DFT results

When tetragonal ordered Mg0.5Zn0.5S (No. 122) (temperature: 600, bands: hse06, carriers: holes, doping: 19) is calculated with strained cells' levels (r2SCAN, without spin-orbit coupling), the deformation potential E_def of the valence band is 1.0 eV.
We ran strained cells' levels (r2SCAN, without spin-orbit coupling) on tetragonal Ga2GeSe (No. 122) and found that its deformation potential E_def of the valence band is 1.5 eV.
When triclinic Pb5Ti5O14 (No. 1) is calculated with strained cells' levels (r2SCAN, without spin-orbit coupling), the deformation potential E_def of the valence band is 1.1 eV.
When Bi3InTe6 (R3m) is calculated with strained cells' levels (r2SCAN, without spin-orbit coupling), the deformation potential E_def of the valence band is 4.7 eV.
When Ag2Ga2TeSe3 (C2) is calculated with strained cells' levels (r2SCAN, without spin-orbit coupling), the deformation potential E_def of the valence band is 2.6 eV.
When BaZn2Si2O7 (Cmcm) is calculated with strained cells' levels (r2SCAN, without spin-orbit coupling), the deformation potential E_def of the valence band is 0.8 eV.
We ran strained cells' levels (r2SCAN, without spin-orbit coupling) on Zn3TeSe2 (Cc) and found that its deformation potential E_def of the valence band is 2.3 eV.
We ran strained cells' levels (r2SCAN, without spin-orbit coupling) on chalcopyrite BeGeP2 and found that its deformation potential E_def of the valence band is 2.2 eV.
When half-Heusler TaRhSn is calculated with strained cells' levels (r2SCAN, without spin-orbit coupling), the deformation potential E_def of the valence band is 1.6 eV.
When zinc-blende cadmium(II) sulfide is calculated with strained cells' levels (r2SCAN, without spin-orbit coupling), the deformation potential E_def of the valence band is 1.5 eV.
We ran strained cells' levels (r2SCAN, without spin-orbit coupling) on orthorhombic BaCdSe2 (No. 62) and found that its deformation potential E_def of the valence band is 3.5 eV.
When monoclinic RbAgHfTe3 (No. 11) is calculated with strained cells' levels (r2SCAN, without spin-orbit coupling), the deformation potential E_def of the valence band is 1.9 eV.
We ran strained cells' levels (r2SCAN, without spin-orbit coupling) on MgBeSi2As4 (I-4) (temperature: 900, bands: hse06, carriers: holes, doping: 19) and found that its deformation potential E_def of the valence band is 1.8 eV.
When tetragonal Sr8P5I (No. 82) is calculated with strained cells' levels (r2SCAN, without spin-orbit coupling), the deformation potential E_def of the valence band is 1.6 eV.
When monoclinic CsTeSe3 (No. 14) is calculated with strained cells' levels (r2SCAN, without spin-orbit coupling), the deformation potential E_def of the valence band is 1.1 eV.
We ran strained cells' levels (r2SCAN, without spin-orbit coupling) on orthorhombic Rb2Te3 (No. 62) and found that its deformation potential E_def of the valence band is 0.8 eV.
When wolframite indium orthotantalate (No. 13) is calculated with strained cells' levels (r2SCAN, without spin-orbit coupling), the deformation potential E_def of the valence band is 1.8 eV.
When rhombohedral ordered Mg0.5Cd0.5Te0.5Se0.5 (No. 160) is calculated with strained cells' levels (r2SCAN, without spin-orbit coupling), the deformation potential E_def of the valence band is 2.5 eV.
We ran strained cells' levels (r2SCAN, without spin-orbit coupling) on Sc3InS6 (C2/c) (temperature: 600, bands: hse06, carriers: holes, doping: 19) and found that its deformation potential E_def of the valence band is 1.2 eV.
We ran strained cells' levels (r2SCAN, without spin-orbit coupling) on cubic ordered Cd0.25Zn0.75S (No. 215) and found that its deformation potential E_def of the valence band is 1.9 eV.
We ran strained cells' levels (r2SCAN, without spin-orbit coupling) on α-germanium(II) selenide and found that its deformation potential E_def of the valence band is 2.3 eV.
When tetragonal ordered GaSb0.5P0.5 (No. 122) is calculated with strained cells' levels (r2SCAN, without spin-orbit coupling), the deformation potential E_def of the valence band is 2.1 eV.
When cubic Ca6Sn2NF (No. 225) is calculated with strained cells' levels (r2SCAN, without spin-orbit coupling), the deformation potential E_def of the valence band is 3.9 eV.
We ran strained cells' levels (r2SCAN, without spin-orbit coupling) on chalcopyrite-type CuPN2 and found that its deformation potential E_def of the valence band is 1.0 eV.
When Zn2SnO4 (P4122) (temperature: 600, bands: hse06, carriers: holes, doping: 19) is calculated with strained cells' levels (r2SCAN, without spin-orbit coupling), the deformation potential E_def of the valence band is 1.8 eV.
We ran strained cells' levels (r2SCAN, without spin-orbit coupling) on monoclinic CdZn2Te3 (No. 9) and found that its deformation potential E_def of the valence band is 2.2 eV.
We ran strained cells' levels (r2SCAN, without spin-orbit coupling) on monoclinic ordered CsTe0.5Se1.5 (No. 14) and found that its deformation potential E_def of the valence band is 0.3 eV.
We ran strained cells' levels (r2SCAN, without spin-orbit coupling) on orthorhombic Zn2GaO2N (No. 36) and found that its deformation potential E_def of the valence band is 1.4 eV.
When monoclinic Zn3In2Te6 (No. 5) (temperature: 900, bands: hse06, carriers: holes, doping: 19) is calculated with strained cells' levels (r2SCAN, without spin-orbit coupling), the deformation potential E_def of the valence band is 2.0 eV.
When hexagonal NaBeAs (No. 194) (temperature: 900, bands: hse06, carriers: holes, doping: 19) is calculated with strained cells' levels (r2SCAN, without spin-orbit coupling), the deformation potential E_def of the valence band is 3.2 eV.
We ran strained cells' levels (r2SCAN, without spin-orbit coupling) on trigonal trimagnesium diantimonide (No. 164) (temperature: 900, bands: hse06, carriers: holes, doping: 19) and found that its deformation potential E_def of the valence band is 3.8 eV.
When tetragonal MgGeSb2 (No. 122) is calculated with strained cells' levels (r2SCAN, without spin-orbit coupling), the deformation potential E_def of the valence band is 1.9 eV.